DFT results

At the r2SCAN with half a core hole level, an O atom (neighbours Ga at 1.87 Å (which has 4 O), Zn at 1.95 Å (4 O), Zn at 2.03 Å (5 O), Zn at 2.20 Å (5 O); 3.74 Å from the defect) at an O vacancy (charge +2; the missing O was bonded to 1 In, 1 Ga and 1 Zn; nearest metals Ga at 1.9 Å, In at 2.1 Å, Zn at 2.3 Å, Zn at 3.2 Å and Zn at 3.3 Å) in amorphous mixed oxide of indium, gallium and zinc in the atomic proportions 1:1:4 (spectral broadening 1 eV, measured ZnO peak used as the energy calibration standard) (remark: such values missed their lab check; a learned potential made the glass; includes a lasting rearrangement of the glass) shows an onset of the O K-edge absorption (where the cross-section reaches 0.25 Mb) of 532.38 eV, a centroid of the O K-edge absorption (over 528 to 548 eV) of 539.13 eV, a peak energy of the O K-edge absorption (1st of 2 peaks) of 534.7 eV and a peak energy of the O K-edge absorption (2nd of 2 peaks) of 544.6 eV.